Within r²SCAN+rVV10, the reaction Ru(EtCp)(dmpd) → Ru(dmpd)* + EtCp* (Ru(EtCp)(dmpd) = (2,4-dimethylpentadienyl)(ethylcyclopentadienyl)ruthenium) at a full inhibitor layer of butanal (bound by butanal → C4H7O* + ½ H2; 5.6 per nm²) on clean (100)-oriented TiN surface (cell footprint 1.78 nm²) (remark: not checked against measurements; a surface atom is drawn up, over an unknown barrier; from a constrained structure, not a true saddle) is found to have a transition-state energy (relative to the separated reactants) of 6.10 eV, an activation barrier (from the adsorbed state) of 6.67 eV and a shift of the transition-state energy by the inhibitor (inhibited less uninhibited surface, each at its best site) of 5.83 eV.